Calculated properties

[SevenNet-0 (machine-learned potential)] Zr3BN (space group #155): volume = 15.6 Å³ per atom